## trigonal CdZnSeTe (space group P3m1), neutral missing tellurium atom, 36-atom cell, chemical potentials of the pure elements
PET-MAD-S 1.6 (machine-learned potential) results
formation energy E_f: 3.34 eV

## In6P5As (space group C222), neutral H interstitial, 24-atom cell, from the pure elements
PBE+D3(BJ) results
remark: doubtful: it includes the strain energy of another functional's geometry
formation energy E_f: 1.56 eV

## hcp Al, neutral vacancy, 48-atom cell, chemical potentials of the pure elements
LDA results
remark: doubtful: it includes the strain energy of another functional's geometry
formation energy E_f: 0.62 eV
observed: Al (Fm-3m): vacancy formation energy = 0.67 eV (monovacancy)

## cubic TaRu₃ (space group Pm3̄m), neutral missing tantalum atom, 32-atom supercell, Ta-rich conditions
PET-MAD-S 1.6 (machine-learned potential) results
formation energy E_f: 4.49 eV